Computed values

Task: estimate the PBEsol result for cubic intermetallic Ni3Al [No. 221] (L12, (111)[11-2] shear, remaining stress components relaxed to zero) (remark: past the first instability in PBEsol).
Answer: lowest phonon frequency (over a small supercell's wavevectors without the translations, negative if imaginary, at 14% shear strain) -0.80 THz

Task: estimate the r2SCAN with semicore states result for an O atom (bonded to 4 In at 2.13 to 2.38 Å) in non-crystalline In-Ga oxide of metal composition In:Ga = 1:2 (quenched, defect-free, sample ID 4) (remark: such values missed their lab check; a learned potential made the glass).
Answer: quadrupole coupling C_Q of ¹⁷O 2.91 MHz

Q: What does r2SCAN+rVV10 give for trisilylamine adsorbed on bare hexagonal La2O3(0001) (coverage 0.83 per nm², intact)?
A: The net Bader charge on the adsorbate is 0.18 e and the vacuum level shift on adsorption is 0.92 eV.

Q: What does HSE06 give for Ca on Hf's site next to interstitial Cu in monoclinic HfO2 [P21/c] (charge 0, spin 1/2, about C1 symmetry, nucleus: O with 1 Cu at 1.93 Å and 3 Hf at 2.14 to 2.21 Å, 1.93 Å from the atom with the most spin)?
A: The net p spin on the atom (in its PAW sphere) is 0.072 electrons.

Task: estimate the rev-vdW-DF2 result for atomic F on the Si/Ti-terminated TiSi(210) surface (axes b < c < a, the most weakly bound atom of an adsorbed layer of 10.3 F atoms/nm² (10 per cell), with the others left on the surface, most stable site) (remark: metastable, as a structure with a displaced host atom lies lower).
Answer: height of F above the clean surface's top atoms 0.96 Å, distance from F to the nearest Ti 2.02 Å, distance from F to the nearest other F of the layer 2.52 Å and Bader charge of F -0.71 e

Q: What does r2SCAN+rVV10 give for α-PbO2-type TiO2 with 1 Nd for Ti and 1 Ta for Ti in 16 formula units (lowest arrangement found, stress-free, space group P1) (remark: not checked against measurements; the α-PbO2-type cell is partly reconstructed; the α-PbO2-type cell's phonons weren't tested)?
A: The mean bond length of Ti is 1.939 Å, the effective coordination number of Ti is 5.4, the mean bond length of Ta is 2.018 Å, the effective coordination number of Ta is 6, the mean bond length of Nd is 2.319 Å and the effective coordination number of Nd is 6.4.

Task: estimate the HISS result for an O vacancy with added 2 H near the interface of amorphous SiO2 on amorphous InGaZnO4 (model 2) (1.2 Å into the amorphous InGaZnO4 from interface 1) (remark: one site in one model; the defect moves or rebonds away from this site; an unsure charge correction; a lower structure may be missing; the passivant doesn't stay bonded at the defect; not checked against measurements).
Answer: binding energy (positive if bound) relative to 2 free H atoms (Fermi level at mid-gap of amorphous InGaZnO4) 7.52 eV and binding energy (positive if bound) relative to 2 free H atoms (Fermi level at the CBM of amorphous InGaZnO4) 3.97 eV

Task: estimate the RPBE//rev-vdW-DF2 result for SiH3 adsorbed on Ru/Si-terminated CsCl-type RuSi(110) precovered with 16.5 Ru per nm² (simulation cell of 0.97 nm² in the surface plane) (remark: the same calculation in rev-vdW-DF2 missed its lab check on clean surfaces; the program warned about an electronic state).
Answer: formation energy (against SiH4(g) and H2(g)) -1.64 eV and change in adsorption energy from the clean surface (positive if weaker) -0.83 eV

Q: What does r2SCAN+rVV10 give for WF6 adsorbed on fluorinated wurtzite ZnO(0001), with 5.6 bridging F per nm² (coverage 0.92 per nm², reacted: split into WF5 (on O and Zn) and F (on Zn), 1 W-F bond opened) (remark: not checked against measurements; the slab has an unscreened polarization field; other products may be lower)?
A: The reactive adsorption energy from the gas (negative if exothermic) is -2.07 eV.

Task: estimate the RPBE result for Cl substituting for Sc at the metastable form of the coincidence interface of Al3Sc(111) with N-terminated wurtzite AlN(000-1) (one solute atom per 1.16 nm², matched at 4:13 surface cells, rotated by 13.9°, AlN strained by 3.2% and 3.2%) (remark: the same calculation in r2SCAN missed its lab check; an idealized interface, with no sites tried inside the AlN; the clean interface may be only metastable; the conductor would break within itself first; the fracture surfaces are metastable; includes a transfer of charge that parted faces wouldn't have).
Answer: Rice-Wang change in the work of separation per solute atom (negative if embrittling) (solute on the AlN fracture surface) -0.51 eV

Task: estimate the optB88-vdW//rev-vdW-DF2 result for the CH2NH* → CHNH* + H* step on Al-terminated D0₂₃-ZrAl3(110) (remark: the same calculation in rev-vdW-DF2 missed its lab check).
Answer: activation barrier from the adsorbed reactant 0.82 eV and energy of the transition state relative to the gas-phase reactant -1.01 eV

Task: estimate the harmonic transition-state theory on rev-vdW-DF2 result for the splitting of surface-bound SiCl2 into adsorbed SiCl and one chlorine adatom on the silicon-terminated (110) face of Mo3Si precovered with 11.8 oxygen atoms per square nanometer (simulation cell of 1.35 nm² in the surface plane) (remark: this method missed its lab check on clean surfaces' barriers; the layer has a lower arrangement that the search missed; the saddle has no imaginary mode on a rigid slab; the surface itself rearranges; the layer rearranges into a higher form than its reference, and a lower one may exist; any barrier to entering the layer is left out).
Answer: log10 of the reaction probability per collision from the gas (300 °C, if the layer doesn't block it) 0.0